First-principles data

compound; space group; case; theory; remark; result
alpha-Al2O3; R-3c; interstitial H next to interstitial H, charge +2, C1 symmetry, local vibrational mode: the 3rd highest of 6, a bend or wag of H across its bond to O; HSE06 at r²SCAN's lattice; -; mode frequency (harmonic) 1279 cm⁻¹
Si(111), with one H on each top Si atom; -; "gain peak (mostly the Si-H stretch of SiH bonded to three Si; the higher in wavenumber of 2 such) in the infrared difference spectrum (after less before, reacting groups only, field normal to the surface, 20 cm-1 line width) of the step Si-H* + Hf(NEtMe)4 → Si-Hf(NEtMe)3* + HNEtMe, 1.2 nm² cell"; r²SCAN+rVV10; the product may have lower forms; harmonic normal-mode frequency 2189 cm⁻¹
alpha-quartz silica; -; interstitial F adjacent to interstitial H (F_i–H_i), charge 0, C1 symmetry, local vibrational mode: the highest of 3, mainly a stretch of O-H; HSE06 at r²SCAN's lattice; -; harmonic vibrational frequency (72-site supercell, single k-point) 3691 cm⁻¹
baddeleyite-type hafnium oxide; -; Al-for-Hf substitution adjacent to a Si-for-Hf substitution (AlHf–SiHf), charge -1, C1 symmetry, local vibrational mode: the highest of 3; RPBE at r²SCAN's lattice; its lab check passed, but had no case like this; mode frequency (harmonic) 867 cm⁻¹
bare Ru(0001) surface; -; "band of the rock of CH3 bonded to three Ru (the lower in wavenumber of 2 such; one mode per cell) at the reacting site before the step Me* + H* → CH4 (earlier: CH4 dissociates at a bond to H), 1.0 nm² supercell"; PBEsol; such values missed their lab check in r2SCAN+rVV10; harmonic normal-mode frequency 356 cm⁻¹
InGaZnO4 (IGZO); P2/m; Al-for-Ga substitution adjacent to a vacant O site (AlGa–VO), Ga and Zn ordered in rows, charge +2, C1 symmetry, local vibrational mode: the 2nd highest of 4; r²SCAN; "its lab check passed, but had no case like this; the structure may be metastable in r2SCAN"; mode frequency (harmonic) 779 cm⁻¹
rutile SnO2; P42/mnm; vacancy of O next to interstitial H, charge +1, C2v symmetry, local vibrational mode: the highest of 3; r²SCAN; the H fills the vacancy; "mode frequency (harmonic) 1085 cm⁻¹; wavenumber ν̃ in the harmonic approximation for ²H on the defect's H site 813 cm⁻¹; harmonic frequency ω with an O atom 2.56 Å away from the defect's H labeled as ¹⁸O instead of ¹⁶O 1083 cm⁻¹"
beta-Si3N4; P63/m; interstitial N, charge +1, C1 symmetry, local vibrational mode: the highest of 2, mainly a stretch of N-N; PBEsol at r²SCAN's lattice; the structure may be metastable in r2SCAN; mode frequency (harmonic) 1540 cm⁻¹
Ge(100)-(2×1), with one H on each dimer atom; -; band of the symmetric Mo-O stretch of O bonded to Mo (one mode per cell) at the reacting site after the step Ge-H* + MoO2Cl2 → Ge-MoO2Cl* + HCl, 1.3 nm² cell; r²SCAN+rVV10; the product may have lower forms; "harmonic normal-mode frequency 1010 cm⁻¹; harmonic wavenumber ν̃ of the deuterated analogue (D instead of H) 1010 cm⁻¹"
4H-silicon carbide; -; Mg-for-Si substitution adjacent to a C self-interstitial (Mg_Si–C_i), 4H polytype, charge 0, C1 symmetry, local vibrational mode: the 2nd highest of 2, an asymmetric Si-C-Si stretch, in a phonon gap; RPBE at r²SCAN's lattice; "its lab check passed, but had no case like this; the structure may be metastable in r2SCAN"; mode frequency (harmonic) 701 cm⁻¹
clean Si0.75Ge0.25(001)-2×1; -; "band of the Si-Si stretch of SiH3 bonded to Si (mixed with the motion of the slab's own bonds; one mode per cell) at the reacting site after the step SiH4(g) → SiH3* + H* (at the two atoms of one dimer (bare Si and bare Si)), 2.4 nm² supercell"; rev-vdW-DF2; the product may have lower forms; harmonic normal-mode frequency 450 cm⁻¹
gaseous NiO(OH)⁺; -; quintet, cation of: hydroxooxonickel; ωB97X-D3(BJ); a ground state's spin is unsure; "vibrational wavenumber in the harmonic approximation (mode 1 out of 6, lowest first) 115 cm⁻¹; vibrational wavenumber in the harmonic approximation (mode 2 out of 6, lowest first) 192 cm⁻¹; vibrational wavenumber in the harmonic approximation (mode 3 out of 6, lowest first) 356 cm⁻¹; vibrational wavenumber in the harmonic approximation (mode 4 out of 6, lowest first) 535 cm⁻¹; vibrational wavenumber in the harmonic approximation (mode 5 out of 6, lowest first) 577 cm⁻¹; vibrational wavenumber in the harmonic approximation (mode 6 out of 6, lowest first) 3733 cm⁻¹"
bromellite (beryllium oxide); -; interstitial H (H_i), charge -1, C3v symmetry, local vibrational mode: the highest of 2, 2-fold degenerate; r²SCAN; -; "mode frequency (harmonic) 2070 cm⁻¹; harmonic vibrational wavenumber (fewer displacements, as in the comparison of functionals) 2072 cm⁻¹; wavenumber ν̃ in the harmonic approximation for ²H on the defect's H site 1489 cm⁻¹"
gaseous PO2I⁻; -; doublet, anion of: iododioxophosphorus; ωB97X-D3(BJ); -; "vibrational wavenumber in the harmonic approximation (mode 1 out of 6, lowest first) 147 cm⁻¹; vibrational wavenumber in the harmonic approximation (mode 2 out of 6, lowest first) 169 cm⁻¹; vibrational wavenumber in the harmonic approximation (mode 3 out of 6, lowest first) 354 cm⁻¹; vibrational wavenumber in the harmonic approximation (mode 4 out of 6, lowest first) 452 cm⁻¹; vibrational wavenumber in the harmonic approximation (mode 5 out of 6, lowest first) 1095 cm⁻¹; vibrational wavenumber in the harmonic approximation (mode 6 out of 6, lowest first) 1307 cm⁻¹"
gaseous ZrCl(OH)⁺; -; doublet, cation of: chloro(hydroxo)zirconium; ωB97X-D3(BJ); -; "vibrational wavenumber in the harmonic approximation (mode 1 out of 6, lowest first) 121 cm⁻¹; vibrational wavenumber in the harmonic approximation (mode 2 out of 6, lowest first) 449 cm⁻¹; vibrational wavenumber in the harmonic approximation (mode 3 out of 6, lowest first) 460 cm⁻¹; vibrational wavenumber in the harmonic approximation (mode 4 out of 6, lowest first) 475 cm⁻¹; vibrational wavenumber in the harmonic approximation (mode 5 out of 6, lowest first) 818 cm⁻¹; vibrational wavenumber in the harmonic approximation (mode 6 out of 6, lowest first) 3876 cm⁻¹"